Computed values

a free-standing (110) film of 8 cation layers cut from monoclinic (P21/c) Hf0.5Zr0.5O2, Hf and Zr in alternate planes, with 2 × (O replaced by 2 F) on each face per 38 Å² cell / one-shot HSE06 on r²SCAN+rVV10 orbitals and geometries (remark: this method missed its lab check; the k-mesh can miss a band edge) / ionisation energy (from the bulk band edge, face with the higher vacuum level) 10.51 eV / ionisation energy (from the bulk band edge, face with the lower vacuum level) 10.44 eV
free-standing (111) slab of polar orthorhombic (Pca21) ZrO₂ with 5 cation layers, polarization along c, H₂O adsorbed on both sides, 2 per side per 46 Å² surface cell / one-shot HSE06 on r²SCAN+rVV10 orbitals and geometries (remark: this method missed its lab check; it may have no barrier to the lower form; sensitive to the arrangement of H; only metastable; the k-mesh can miss a band edge) / ionisation energy (from the bulk band edge, polarization's positive face) 7.27 eV / ionisation energy (from the bulk band edge, polarization's negative face) 8.55 eV